At the DFT (PBEsol) level, galena (lead sulphide) (started as Pmmn) shows a ΔE relative to the B1 phase of -0.71 meV atom⁻¹. At the rigid-ion Morse (force field) level, zinc-blende ZnO shows a ΔE relative to the B1 phase of 77.67 meV atom⁻¹.